formula, symmetry, method, result
BaRuO3, Pmn2_1, DFT-r2SCAN, density 6.47 g/cm³; energy above competing phases 18 meV/atom; cohesive energy 5.40 eV/atom
Li2CaHf2N4, R-3m, DFT-r2SCAN, energy of formation -1.6 eV/atom
HgZn11Ga4S16Cl4, P-4, DFT-HSE06, theoretical band gap 2.7 eV
Ca2GdTaO6, P2_1, DFT-r2SCAN, net moment 0.0 μB/atom